Simulation summary

GeH2At2 in C2/m by r2SCAN+rVV10 -> V/N 29.4 Å^3/atom
AlAg6Y2 in P-3m1 by r²SCAN -> V/N 20.2 Å^3/atom